Compound, Case, Functional, net dipole moment [D]
gaseous TaH3(PH2)Cp, -, ωB97X-D3(BJ), 3.32
gaseous Rh(Me-amd)(SiH2Cl)Cl(CO), "Me-amd: N,N'-dimethylacetamidinate", ωB97X-D3(BJ), 4.67
gaseous W(CH3CH(CH3)O)Br4, -, ωB97X-D3(BJ), 5.19